First-principles data

At the r2SCAN+rVV10//rev-vdW-DF2 level, SiH3SiH2SiH2 adsorbed on Co/Si-terminated CoSi2(110) (remark: the same calculation in rev-vdW-DF2 missed its lab check; a bond is so stretched that an adsorbate may be little more than its pieces; some starts fell apart, so it may be short-lived) shows a formation energy with SiH4(g) and H2(g) as reference states of -2.42 eV.

According to hybrid DFT (HSE06), oxygen vacancy near the a-La2O3/a-HfO2 interface (1.3 Å into the amorphous HfO2 from interface 1, at a site bonded to 3 Hf + 1 La, Fermi level at the VBM of amorphous La2O3, against O2 molecules) (remark: one site in one model; not checked against measurements) has an E_f (q = 0) of 6.42 eV and an E_f (q = -1) of 10.62 eV.

According to r2SCAN+rVV10//rev-vdW-DF2, C2H5 on Mo(110) in the presence of preadsorbed acac (2.3 ligands/nm²) (1.75 nm² cell, acac: acetylacetonate) (remark: the same calculation in rev-vdW-DF2 missed its lab check on clean surfaces; the layer has a lower arrangement that the search missed) has a formation energy with CH4(g) and H2(g) as reference states of 0.55 eV.

At the HISS level, H interstitial close to the Ge(001)/GeO2 interface (5.0 Å into the amorphous GeO2 from interface 1, bonded to 1 O at charge +1, bonded to 1 O at charge -1, Fermi level at the VBM of Ge, against H2 molecules) (remark: one site in one model; its depth differs with its charge; not checked against measurements) shows an E_f (q = +1) of -0.17 eV.

At the r2SCAN+rVV10//rev-vdW-DF2 level, CH3O_ad on the rhodium (211) facet already bearing Cp ligands at a surface density of 1.7 nm⁻² (1.78 nm² cell) (remark: the same calculation in rev-vdW-DF2 missed its lab check on clean surfaces; the search may have missed a lower arrangement of the layer; the slab's lower magnetic state isn't used) shows a formation energy E_f with respect to gaseous CH4, H2O and H2 of 0.42 eV.

At the HISS level, one Si atom replacing C in the vicinity of the SiO2/4H-SiC(11-20) interface (0.5 Å into the 4H-SiC from interface 1, at a site bonded to 4 Si, Fermi level at the VBM of 4H-SiC, against Si and graphite) (remark: one site in one model; includes a wider rearrangement of the stack; involves a charge that breaks a bond of the interface's own; not checked against measurements) shows an E_f (q = +1) of 2.99 eV, an E_f (q = -1) of 7.58 eV and an E_f (q = -2) of 10.87 eV.

According to DFT (r2SCAN), a single Si vacancy in the near-interface region of HfSiO4 on (001)-oriented Si (8.6 Å into the Si from interface 1, the upper (001) face of Si against HfSiO4, at a site bonded to 4 Si, Fermi level at the VBM of Si, against Si) (remark: one site in one model; a nearby site is lower; a lower state of another sort isn't counted; not checked against measurements) has an E_f (q = +2) of 4.31 eV.

At the HISS level, an As vacancy near the interface of pseudomorphic Al0.25Ga0.75As on GaAs(001) (0.7 Å into the GaAs from interface 1, at a site bonded to 4 Ga, Fermi level at the VBM of GaAs, against grey As) (remark: one site in one model; not checked against measurements) shows an E_f (q = +3) of 3.03 eV, an E_f (q = +2) of 3.28 eV, an E_f (q = +1) of 3.34 eV, an E_f (q = 0) of 4.34 eV and an E_f (q = -1) of 5.26 eV.

At the RPBE//rev-vdW-DF2 level, Al(CH3CH(CH2)CH3)(Me-amd) adsorbed on Al/Cu-terminated η2-CuAl(001) (axes b < c < a) (Me-amd: N,N'-dimethylacetamidinate) (remark: the same calculation in rev-vdW-DF2 missed its lab check) shows a ΔE_f [Al(s), CH4(g), NH3(g), H2(g) reference] of 7.10 eV.

According to r2SCAN+rVV10//rev-vdW-DF2, SiH3/Si-terminated NiSi2(111) with an Ni precoverage of 15.6 nm⁻² (1.15 nm² cell) (remark: the same calculation in rev-vdW-DF2 missed its lab check on clean surfaces) has a formation energy with SiH4(g) and H2(g) as reference states of -2.16 eV and a coverage-induced change in adsorption energy from the clean surface (positive if weaker) of -1.41 eV.

At the hybrid DFT (HSE06) level, N on Si's site near the interface of pseudomorphic Si0.75Ge0.25 on Si(001) (7.2 Å into the Si from interface 1, at a site bonded to 4 Si, Fermi level at the VBM of Si0.75Ge0.25, against N2 molecules and Si) (remark: one site in one model; not checked against measurements) shows an E_f (q = +1) of 1.51 eV, an E_f (q = 0) of 1.71 eV and an E_f (q = -1) of 2.34 eV.

According to HISS, interstitial H near the interface of SiO2 on Si(001) under 1.5% biaxial tension (5.5 Å into the amorphous SiO2 from interface 1, bonded to 1 O at charge +1, bonded to 1 Si at charge -1, Fermi level at the VBM of Si, against H2 molecules) (remark: one site in one model; its depth differs with its charge; not checked against measurements) has an E_f (q = -1) of 2.72 eV.